Simulation summary

| compound | space group | theory | result |
|---|---|---|---|
| PdRh2Te2 | Ibam | r²SCAN | interband ε2 (3 eV) 12; interband ε2 (5 eV) 6.4 |
| C12H14Cu3N16O6 | P-1 | r2SCAN+rVV10 | electron mass within layers 5.2 m_e; electron density of states mass 4.1 m_e; effective density of conduction states at 300 K 2.1e+20 per cm³; distance to the next conduction band of its spin 0.04 eV; distance to the conduction bottom of the other spin 1.20 eV; hole mass 3.5 m_e |